First-principles data

Task: estimate the rev-vdW-DF2 result for bond cleavage in Mo(NH3)Cl5* yielding Mo(NH2)Cl5* and H* on the Mo/N-terminated (001) facet of β-phase Mo2N (remark: this method missed its lab check; the path may rise further; only an estimate, as no saddle converged).
Answer: forward activation barrier from the adsorbed reactant 0.64 eV

Q: What does r²SCAN ΔSCF give for an O atom (neighbours Zn at 1.95 Å (which has 4 O), In at 2.09 Å (6 O), Zn at 2.18 Å (5 O), In at 2.19 Å (5 O)) in amorphous ternary oxide containing indium and zinc in a mole ratio of 1 to 2 (pristine, quenched model 4) (remark: not checked against measurements; a learned potential made the glass)?
A: The XPS chemical shift ΔEb of the O 1s level relative to its mean in the defect-free film is -0.45 eV.

Q: What does rev-vdW-DF2//r²SCAN+rVV10 give for the ligand transfer F* + B(CH3)3 → CH3* + BF(CH3)2, which hands CH3 to a top Zn atom (originally bonded to 5 F) on ZnF2 (110) (surface unit cell of 1.65 nm²) (remark: r2SCAN+rVV10 missed its lab check on barriers)?
A: The barrier height measured from the adsorbed state is 0.91 eV, the TS energy relative to separated reactants is 0.31 eV, the ETS − E_products(ads) is 0.48 eV and the overall activation barrier including product desorption (maximum energy increase from any state to a subsequent one) is 1.06 eV.

Task: estimate the DD-RSH-CAM result for a palladium substitutional on zirconium (PdZr) in ordered Hf0.5Zr0.5O2 (Cmmm) (remark: a further charge may be stable).
Answer: maximum stable charge state 0.00 e and minimum stable charge q_min -4 e